{"compound": "tetragonal (P42/nmc) ZrO2 co-doped with 3.12 at.% Ba and 3.12 at.% Mo (cation basis)", "system": "σ = 0, single SQS configuration, Zr30BaMoO64", "method": "DFT-LDA", "remark": "the same calculation in r2SCAN+rVV10 missed its lab check", "mean static relative permittivity at constant strain": 38.7, "lowest principal low-frequency permittivity at constant strain, electronic plus ionic": 23.5, "middle principal static relative permittivity at fixed strain": 40.8, "maximum principal static dielectric constant, strain-clamped": 51.7}
{"compound": "cubic Rh", "space_group": "Fm-3m", "system": "antimony diffusion via vacancies, substitutional on the Rh site, paired with V_Rh", "method": "RPBE on r2SCAN geometries", "remark": "the same calculation in r2SCAN missed its lab check on differences between solutes", "intrinsic diffusion activation energy (equilibrium vacancies) [eV]": 3.11, "Q at fixed vacancy concentration [eV]": 1.36}
{"compound": "6-layer WS2 stack with stacking sequence AbA CaC BcB CaC AbA BcB from bottom to top", "system": "bottom-up stacking notation, uppercase anions", "method": "HSE06 on r2SCAN+rVV10 geometries", "remark": "not checked against measurements", "VBM weight on layer 6 from the bottom [%]": 10, "conduction band minimum at K relative to the top vacuum level [eV]": -3.949, "CBM weight on layer 1 from the bottom [%]": 0.00, "CBM weight on layer 2 from the bottom [%]": 0.00, "CBM weight on layer 3 from the bottom [%]": 100, "CBM weight on layer 4 from the bottom [%]": 0.00}
{"compound": "HfO2", "space_group": "Pca21", "system": "F on O's site next to Ti on Hf's site, charge 0, spin 1/2, on the O site with 3 Hf at a mean 2.10 Å, about C1 symmetry, nucleus: Ti with 6 O at 2.04 to 2.39 Å and 1 F at 2.15 Å, part of the defect and with the most spin", "method": "HSE06 hybrid DFT", "remark": "transition-metal guests' couplings missed their lab check; much of the isotropic part may be the PAW potential's error; the electron may be partly the host's own; the orbital term is left out, and may be large", "isotropic hyperfine parameter a for ⁴⁷Ti [MHz]": 46.8}
{"compound": "amorphous HfO2 between Ti3AlC(001) electrodes", "system": "O atom (bonded to 3 Hf at 2.03 to 2.27 Å and 1 La at 2.28 Å; bonded to the added La; 3.4 Å into the amorphous HfO2 from the electrode's outer plane) at La on Hf's site (2.7 Å into the amorphous HfO2 from the electrode's outer plane) in a stack", "method": "PBEsol ΔSCF on r2SCAN geometries", "remark": "atoms' shifts narrowly missed their lab check; one small model of the interface; the stack's own moments are left out; the shift's zero is unsure by a few tenths of an eV", "ΔBE(O 1s) vs. the defect-free a-HfO2 average at 3–5.5 Å from the metal [eV]": -0.22, "initial-state term of ΔEB(O 1s) relative to the mean EB at 3–5.5 Å from the metal in defect-free amorphous HfO2 [eV]": -0.07, "O 1s final-state shift relative to the mean line of defect-free amorphous HfO2 between 3 and 5.5 Å from the metal [eV]": -0.15}
{"compound": "C dangling bond (backed by three Si, a C adatom over a second-layer C) with added OH near the interface of SiO2 on the polar faces of 4H-SiC", "system": "0.4 Å into the amorphous SiO2 from interface 1, the Si face (0001) of 4H-SiC against SiO2", "method": "HSE06 hybrid DFT", "remark": "one site in one model; the defect moves or rebonds away from this site; its depth differs with its charge", "net spin moment, q = +1 [Bohr magnetons]": 1, "Hirshfeld spin population of the most spin-polarized atom, Si, charge state +1 [Bohr magnetons]": 0.25}
{"compound": "Si dangling bond (backed by three Si) with added F near the interface of HfO2/SiO2 on Si(001)", "system": "0.6 Å below the upper SiO2/Si(001) interface (interface 1), in the Si", "method": "r2SCAN meta-GGA", "remark": "one site in one model; the site was built around H, so may be tight; a lower structure may be missing; not checked against measurements", "energy released on trapping interstitial fluorine from 6.5 Å inside the silicon (positive if bound, Fermi energy at the silicon valence band top) [eV]": 2.52, "energy gained on trapping F from an interstitial site 6.5 Å deep in the Si with EF at Si midgap [eV]": 2.90, "fluorine binding energy relative to its interstitial position 6.5 Å into the silicon (Fermi energy at the conduction-band minimum of Si, positive if favourable) [eV]": 2.81}
{"compound": "NiCl2/CH3CH(CH3)OH thermal ALD process for Ni on Ni(111)", "system": "doses: 10 Pa for 2 s then 100 Pa for 10 s, with 5 s purges", "method": "a mean-field microkinetic model on rev-vdW-DF2 (worse than guessing on published processes)", "remark": "this model missed its lab check; growth may be false or begin too cold, as the functionals may put it too far downhill; may miss an oxide, with no Hubbard U; no growth of Ni", "net Ni atom uptake per ALD cycle at 300 °C [atoms/nm²]": 0.053}
{"compound": "zircon-type HfSiO4", "system": "nearest-neighbor F(O)–Ti(Hf) pair, charge -1, spin 1, about Cs symmetry, nucleus: Si with 4 O at 1.61 to 1.64 Å, 3.61 Å from the atom with the most spin", "method": "r2SCAN on HSE06 geometries", "remark": "the isotropic part lacks core polarization", "isotropic ²⁹Si hyperfine parameter A_iso [MHz]": -3.26, "axial spin-dipolar term b of the ²⁹Si A-tensor (A∥ = a_iso + 2b) [MHz]": -0.29}
{"compound": "amorphous Ga-Zn oxide (Ga:Zn = 1:2)", "system": "Ga atom (bonded to 4 O at 1.83 to 2.05 Å), defect-free, quenched sample 7", "method": "r2SCAN with semicore states", "remark": "such values missed their lab check; a learned potential made the glass", "⁷¹Ga C_Q [MHz]": 28.7}
{"compound": "SiO2 on Si3N4", "system": "N atom (bonded to 3 Si at 1.71 to 1.76 Å; 6.6 Å from the defect's centre; 2.9 Å into the amorphous Si3N4 from the interface) at interstitial O (charge -2; 0.8 Å into the amorphous SiO2 from the interface) in a stack", "method": "HSE06 ΔSCF", "remark": "atoms' shifts narrowly missed their lab check; one small model of the interface; atoms move off their sites; not converged with the cell's size", "defect-induced shift in the N 1s binding energy of the same atom [eV]": -0.75}
{"compound": "gas-phase oxidative-addition reaction [Ir(acac)(CO)] + HBr → [IrH(acac)Br(CO)]", "system": "acac: acetylacetonate", "method": "ωB97X-D3(BJ)", "Hirshfeld charge at the Ir center of the product [e]": 0.25}
{"compound": "O vacancy with extra SH, near the a-SiO2/a-InGaZnO4 interface", "system": "1.3 Å into the a-InGaZnO4 from interface 1", "method": "r2SCAN meta-GGA", "remark": "one site in one model; shallow levels aren't counted; the passivant doesn't stay bonded at the defect; includes a wider rearrangement of the stack", "stable defect charge at EF − EV = 0, with EV that of a-InGaZnO4 [e]": 5, "stable charge state with the Fermi level at the conduction band minimum of a-InGaZnO4 [e]": 1}
{"compound": "Sc,H-codoped polar orthorhombic ZrO2 (Pca2₁) with Sc on 3.12% of cation sites and H on 1.56% of anion sites", "system": "σ = 0, single SQS configuration, Zr31ScO63H", "method": "r2SCAN+rVV10", "average effective coordination number of Sc": 6.9, "mean bond length around Sc [Å]": 2.153, "average effective coordination number of Zr": 6.8, "mean bond length around Zr [Å]": 2.145, "average effective coordination number of O": 3.4, "mean bond length around O [Å]": 2.144}
{"compound": "bare β-Ga2O3(010)", "system": "C atom (in C6H16NSi; bonded to H, N and 2 C; C-N 1.52 Å, C-C 1.53 Å) of reacted SiH3(NiPr2) (split into C6H16NSi (on Ga and O) and H (on Ga)), coverage 0.73 per nm²", "method": "r2SCAN ΔSCF on r2SCAN+rVV10 geometries", "remark": "its lab check passed, but had no case like this; the surface is metastable, as it has a lower form; other products may be lower", "C 1s binding energy (referenced to the vacuum level of the adsorbate-free surface, calibrated to one measured line) [eV]": 291.71}
{"compound": "heavily Sb-doped Si3Ge (P-4m2) with 0.521% substitution on the Si sublattice (1.9×10²⁰ cm⁻³)", "system": "long-range-ordered alloy, q = 0 dopant with periodic images, nearest neighbors 2 Si and 2 Ge, r2SCAN lattice of the undoped host, site point group mm2", "method": "r2SCAN meta-GGA", "remark": "not checked against measurements; another form is close in energy, and other methods may prefer it", "average bond length around Sb [Å]": 2.590, "shortest nearest-neighbour bond length at the antimony atom [Å]": 2.569, "longest bond distance from Sb to its first coordination shell [Å]": 2.610, "Sb off-centering distance [Å]": 0.01, "mean NN distance dNN of the replaced atom (undoped host) [Å]": 2.379}